DFT (r2SCAN) predicts that ZnGa2O4 (R3m) has an E_f of -1.99 eV/atom.
hybrid DFT (HSE06) predicts that potassium hexafluorovanadate(V) (R-3m, #166) has a computed band gap of 4.84 eV.
r2SCAN+rVV10 gives Ba3PN (P21/c) an energy above the convex hull of competing phases of -16 meV/atom.
DFT (PBE) gives the (110) surface of Th3Si (Pm-3m, #221) a surface energy γ of 1.05 J/m^2.
DFT (r2SCAN) gives LuY2Pt (Pna21) an E_f of -0.76 eV/atom.
DFT (r2SCAN) predicts that the (20-1) surface of Li2Ac3Rh7 (Cm, #8) has a surface energy γ of 1.20 J/m^2.
PBE predicts that the TiC/HfO2 (1.8 nm)/SiO2 (0.7 nm) stack with 1 Si in the cap plane, 2 N in the O plane and 4 Hf in the contact plane has a threshold voltage (Vt) of -0.366 V, an effective metal work function of 3.84 eV and a work of separation of 7.82 J/m^2.
hybrid DFT (HSE06) gives TlGeS (P-3m1) a computed band gap of 0.66 eV.